[DFT-r2SCAN] NbCo2Al3 [P4/mmm, #123], neutral vacant Al site (Vac_Al) (4-fold site), 24-atom cell, from the pure elements (remark: doubtful): defect formation energy = 3.2 eV
[r2SCAN+D3(BJ)-ATM] MgIrRhAl [F-43m], neutral Al-on-Ir antisite, 32-atom cell, from the pure elements (remark: doubtful: it includes the strain energy of another functional's geometry): defect formation energy = 0.9 eV
[DFT (LDA)] NiCu5Al4 [Cm, #8], neutral vacant Al site (Vac_Al) (next to 2 Al, 8 Cu and 1 Ni), 30-atom cell, from the pure elements (remark: doubtful: it includes the strain energy of another functional's geometry): defect formation energy = 2.4 eV
[DFT-PBEsol] InGaNAs [Pmm2, #25], neutral vacant In site (Vac_In), 32-atom cell, from the pure elements: defect formation energy = -0.1 eV
[DFT-r2SCAN] CaPS3, neutral P vacancy in a sheet, 40-atom cell, from the pure elements: defect formation energy = 4.3 eV
[PET-OMat-S (machine-learned potential)] Fe5Ni3B4 [Amm2, #38], neutral vacant Fe site (Vac_Fe) (site 4 of 4), 36-atom cell, from the pure elements: defect formation energy = 1.9 eV
[optB88-vdW] Ga6Al2P5Sb3 [R3m], neutral Ga-on-Al antisite (site 2 of 2), 48-atom cell, from the pure elements (remark: doubtful: it includes the strain energy of another functional's geometry): defect formation energy = 0.4 eV
[DFT-r2SCAN] U3As4 [I-43d, #220], neutral vacant U site (Vac_U), 28-atom cell, As-rich (remark: doubtful: it includes the strain energy of another functional's geometry): defect formation energy = 1.4 eV